{"compound": "BaTiH4 (11-20)", "space_group": "#166", "system": "6.9-Å-thick slab", "method": "HSE06", "calculated electronic band gap [eV]": 0.00}
{"compound": "Ti2Ni", "space_group": "Cmcm", "system": "(110) surface, 8.5 Å film", "method": "OFR2", "calculated electronic band gap [eV]": 0.00}
{"compound": "Fr2PtH2", "space_group": "I4/mmm", "system": "(100) surface, 8.8 Å film", "method": "r2SCAN", "calculated electronic band gap [eV]": 0.75}
{"compound": "Ba2TeH2 (100)", "space_group": "#139", "system": "13.0-Å-thick slab", "method": "HISS+SOC", "calculated electronic band gap [eV]": 1.02}
{"compound": "Sc5Ag4Al (110)", "space_group": "#123", "system": "4.8-Å-thick slab", "method": "LDA", "calculated electronic band gap [eV]": 0.00}
{"compound": "PdAg2GaF6", "space_group": "P-1", "system": "(110) surface, 6.5 Å film", "method": "HSE12s", "calculated electronic band gap [eV]": 0.00}
{"compound": "BaMg2Ge2 (100)", "space_group": "#139", "system": "6.9-Å-thick slab", "method": "HSE06", "calculated electronic band gap [eV]": 0.00}
{"compound": "Sr2Sc2O5", "space_group": "C2/m", "method": "HSE06", "calculated electronic band gap [eV]": 5.23}
{"compound": "Ta2S3", "system": "slab cut parallel to the (110) plane, ~11 Å thick", "method": "v2-sregTM", "calculated electronic band gap [eV]": 0.00}
{"compound": "VSb3Se8", "space_group": "#166", "method": "rVV10", "calculated electronic band gap [eV]": 0.00}
{"compound": "AlSn4", "space_group": "Ccce", "system": "(001) surface, 9.9 Å film", "method": "PBEsol", "calculated electronic band gap [eV]": 0.00}
{"compound": "Fe2Al (101)", "space_group": "#139", "system": "13.6-Å-thick slab", "method": "r2SCAN", "calculated electronic band gap [eV]": 0.00}
{"compound": "Sr3CoC3N3 (0001)", "space_group": "#176", "system": "10.7-Å-thick slab", "method": "N12-SX", "calculated electronic band gap [eV]": 0.72}
{"compound": "TaNbPd", "space_group": "#129", "method": "SCAN+rVV10", "calculated electronic band gap [eV]": 0.00}
{"compound": "As2Se3", "space_group": "#164", "system": "atomically thin sheet, 3 monolayers", "method": "GW (G0W0@r2SCAN)", "calculated electronic band gap [eV]": 0.94, "expt.": "bulk As2Se3 (amorphous): optical gap = 1.8 eV (300 K, optical absorption)"}
{"compound": "ordered Ba0.75Sr0.25PdTe", "space_group": "#5", "method": "optB88-vdW", "calculated electronic band gap [eV]": 0.45}
{"compound": "MnNi5 (010)", "space_group": "#65", "system": "5.2-Å-thick slab", "method": "HSE06", "calculated electronic band gap [eV]": 0.00}
{"compound": "CaAuP (11-20)", "space_group": "#194", "system": "6.3-Å-thick slab", "method": "r2SCAN", "calculated electronic band gap [eV]": 0.30}
{"compound": "Al5GaSi6P6", "space_group": "#8", "method": "HSE06", "calculated electronic band gap [eV]": 1.75}
{"compound": "AgPS (100)", "space_group": "#62", "system": "11.8-Å-thick slab", "method": "HISS", "calculated electronic band gap [eV]": 1.15}
{"compound": "Sc5As4Se (110)", "space_group": "#87", "system": "12.1-Å-thick slab", "method": "BEEF-vdW", "calculated electronic band gap [eV]": 0.00}
{"compound": "Sr2CaMg3", "system": "slab cut parallel to the (110) plane, film thickness ~9 Å, plane indexed on the ordered lattice, Na replacing the outermost Ca atoms", "method": "HSE06", "calculated electronic band gap [eV]": 0.00}
{"compound": "VW2Si6", "space_group": "I4/mmm", "system": "(110) surface, 4.5 Å film", "method": "HSE06", "calculated electronic band gap [eV]": 0.00}
{"compound": "Ti4IrAu", "space_group": "#123", "method": "HSEsol", "calculated electronic band gap [eV]": 0.00}
{"compound": "Y4NiRu3Ga", "space_group": "#8", "method": "mBEEF", "calculated electronic band gap [eV]": 0.00}
{"compound": "Ba2Sr3Pd (100)", "space_group": "#71", "system": "8.8-Å-thick slab", "method": "HSE06", "calculated electronic band gap [eV]": 0.00}
{"compound": "WNi3 (10-10)", "space_group": "#194", "system": "8.7-Å-thick slab", "method": "HSE06", "calculated electronic band gap [eV]": 0.00}
{"compound": "BaLaAu2Sn2 (11-20)", "space_group": "#164", "system": "9.6-Å-thick slab", "method": "r2SCAN", "calculated electronic band gap [eV]": 0.00}
{"compound": "Ti4GaC2S (11-20)", "space_group": "#187", "system": "6.2-Å-thick slab", "method": "HSE06", "calculated electronic band gap [eV]": 0.00}
{"compound": "Ru2NiCuAl4", "space_group": "#107", "method": "HSE06", "calculated electronic band gap [eV]": 0.00}
{"compound": "CaRhFeAs2", "space_group": "#22", "method": "PBEsol+DMFT", "calculated electronic band gap [eV]": 0.00}
{"compound": "HfPo (11-20)", "space_group": "#194", "system": "9.3-Å-thick slab", "method": "HSE06", "calculated electronic band gap [eV]": 0.00}